## HfSnS4 (P3m1), -0.75% biaxial strain in the (0001) plane
r2SCAN+D3(BJ) results
ε⊥ (normal to the (0001) plane): 0.444 %

## TiSnS4 (P-3m1), +0.75% biaxial strain parallel to (0001)
r2SCAN+D3(BJ) results
ε⊥ (normal to the (0001) plane): -0.515 %